crystal  space group  case  theory  remark  result
IrAl  Pm-3m  W on Ir's site at the antiphase boundary on (110), with a shift of 1/2[1-11], after sliding sideways from the ideal structure  RPBE on r2SCAN geometries  not checked against measurements; the reference site may not be converged; the guest's magnetic state differs between sites  segregation energy at the site closest to the fault plane (negative = bound) 0.086 eV
cubic Bi₂Rb  Fd-3m, no. 227  r2SCAN structure  r2SCAN + spin-orbit coupling  without dispersion, so weakly bound layers or chains may lie too far apart  resistivity–mean free path product, constant-λ approximation 21.5 ×10⁻¹⁶ Ω m²
Ru(0001) slab, initially bare, with Cl surface coverage of 15.9 atoms per square nanometre  -  reaction HCl(g) → Cl(surface) + 1/2 H2(g), 0.76 nm² cell  r2SCAN+rVV10  this method missed its lab check; a rebuilt layer, which a real surface needn't reach  mean reaction energy between zero coverage and this coverage -0.64 eV
Hf3Ni7  P-1  r2SCAN structure, axes a < b < c  r2SCAN + spin-orbit coupling  -  average Fermi velocity 2.02 ×10⁵ m/s
GaAs  -  P interstitial, in the lowest form on its migration path  DFT (r2SCAN)  this method missed its lab check  lowest principal value of the defect elastic dipole, q = -1, Fermi energy at the valence-band maximum (expansion positive) 7.1 eV; middle eigenvalue of the elastic dipole tensor, charge state -1, EF at the valence band maximum (positive for lattice expansion) 10.1 eV; maximum eigenvalue of the elastic dipole tensor Pij for q = -1 and EF = E_VBM (positive = expansive) 16.7 eV
CH₂CHCHCH₂ adsorbed on θ-CuAl₂(001) with Al termination  -  -  detailed balance with unit sticking on r2SCAN+rVV10//rev-vdW-DF2  the same calculation in rev-vdW-DF2 missed its lab check on binding energies  desorption rate constant at 200 °C, log10(k/s⁻¹) -2.0; desorption rate constant at 300 °C, log10(k/s⁻¹) 1.7; desorption rate constant at 400 °C, log10(k/s⁻¹) 4.2
Si  -  Moᵢ diffusion, path: the lowest for long-range travel, charge 0  hybrid DFT (HSE06)  a change of spin could lower the barrier  E_mig 2.19 eV
AlCl₃ on Ge(111) terminated by one H atom per surface Ge atom  -  coverage 0.80 per nm², intact  ωB97M-V//r2SCAN+rVV10  not checked against measurements; counts from the monomer, though the vapour can be largely dimers  adsorbate binding energy Eb (more negative = stronger binding) -0.71 eV
breakdown of CCN already adsorbed on Al/Sc-terminated Al₃Sc(111) into CN* and adsorbed C  -  -  rev-vdW-DF2  not checked against measurements; an adsorbed atom has sunk below the surface; the surface itself rearranges  ΔE_rxn (species adsorbed separately) -0.10 eV
amorphous In-Ga-Zn oxide (In:Ga:Zn = 2:1:1)  -  O atom (of a hydroxyl; neighbours In at 2.18 Å (which has 5 O), In at 2.28 Å (6 O), In at 2.38 Å (5 O); H at 0.977 Å; 0.98 Å from the defect) at interstitial H (charge +1; as a hydroxyl; nearest metals In at 2.6 Å, Ga at 2.6 Å, In at 2.7 Å, Ga at 2.8 Å and In at 2.8 Å)  HSE06 ΔSCF on r2SCAN geometries  a learned potential made the glass; without the cell's charged background, about 0.2 eV higher per unit of positive charge  O 1s core-level binding energy shift relative to the O average in the defect-free film 1.78 eV
Ti(HI)NI₃(ads) → TiNI₃(ads) + HI(ads) on mixed-terminated (N/Ti) TiN(100)  -  -  harmonic transition-state theory on optB88-vdW//rev-vdW-DF2  the same calculation in rev-vdW-DF2 missed its lab check on barriers; no saddle was found on the path  log10 of the forward rate coefficient in s⁻¹ at 200 °C 11.7; log10 of the forward rate coefficient in s⁻¹ at 300 °C 12.0; log10 of the forward rate coefficient in s⁻¹ at 400 °C 12.3; log10 of the reverse rate constant in s⁻¹ at 300 °C, per site at unit coverages 11.1
an isolated pair of neutral Li and Mo atoms  -  lowest electronic state found, spin-unrestricted  scalar-relativistic Hartree-Fock  unlike r2SCAN's  number of spin-up minus spin-down electrons with the atoms 1.1 Å apart 1; number of spin-up minus spin-down electrons with the atoms 1.4 Å apart 5